Computed values

With r²SCAN+rVV10, we obtain for a surface Si atom (bonded to 3 O, and to F of the adsorbate; 1.6 Å below the adsorbate-free surface's top heavy atom) beside reacted NF3 (split into CH3F2N (with CH3 from the slab, with no bond to the surface) and F (on Si)) on CH3-terminated amorphous SiO2 (4.1 Si-CH3 nm⁻²) (adsorbate coverage of 0.69 per nm²) (remark: one small patch, and a learned potential made the glass; other products may be lower) a minimum bond distance r_min(Si–O) of 1.60 angstrom, a d_max(Si–O) of 1.64 angstrom and a silicon–fluorine bond distance to the adsorbate of 1.59 angstrom. Calculations on V_O–2H complex in low-density a-InGaZnO4 (5.53 g/cm³) (7 sites able to capture electrons sampled, EF − E_CBM = 0) with HSE06 (relaxed in HSE06) (remark: a learned potential made the glass; not checked against measurements) yield a proportion of sites with equilibrium charge state +2 of 100 %.